Calculated properties

Be8C3CaN2 (P-3m1, #164) by r²SCAN => bulk modulus B 191 GPa
HfN2Y (R-3m, #166) by r²SCAN => bulk modulus B 221 GPa
BaGa5Ru2 (C2/m, #12) by r²SCAN => bulk modulus B 90 GPa
CdMgSe2 (I-42d, #122) by r2SCAN+rVV10 => bulk modulus B 52 GPa